Computed values

KSn₂(PO₄)₃ [R3̄, No. 148], at a temperature of 600 K | r2SCAN | frequency below which heat is carried in 100 nm grains (50%): 54 cm-1 | frequency below which heat is carried in 100 nm grains (90%): 300 cm-1
Ti₆O₁₁(OH)₂ [C2/m, No. 12], at a temperature of 300 K | r2SCAN | frequency below which heat is carried in 100 nm grains (50%): 83 cm-1 | frequency below which heat is carried in 100 nm grains (90%): 310 cm-1
BaBiO₂Cl [Cmcm, No. 63], at a temperature of 600 K | r2SCAN | frequency below which heat is carried in 100 nm grains (50%): 52 cm-1 | frequency below which heat is carried in 100 nm grains (90%): 356 cm-1
Ba₂CoMoO₆ [Fm3̄m, No. 225], at a temperature of 300 K | r²SCAN+U | frequency below which heat is carried in 100 nm grains (50%): 91 cm-1 | frequency below which heat is carried in 100 nm grains (90%): 347 cm-1
AgMn₃O₈ [C2/m, No. 12], at a temperature of 600 K | r²SCAN+U | frequency below which heat is carried in 100 nm grains (50%): 69 cm-1 | frequency below which heat is carried in 100 nm grains (90%): 240 cm-1
β-MoO₃, at a temperature of 300 K | r2SCAN | frequency below which heat is carried in 100 nm grains (50%): 111 cm-1 | frequency below which heat is carried in 100 nm grains (90%): 604 cm-1
ZnCo₂SbO₆ [P1, No. 1], at a temperature of 300 K | r²SCAN+U | frequency below which heat is carried in 100 nm grains (50%): 81 cm-1 | frequency below which heat is carried in 100 nm grains (90%): 200 cm-1
TbBi2O4Br [P4/mmm], at 600 K | r2SCAN | frequency below which heat is carried in 100 nm grains (50%): 62 cm-1 | frequency below which heat is carried in 100 nm grains (90%): 328 cm-1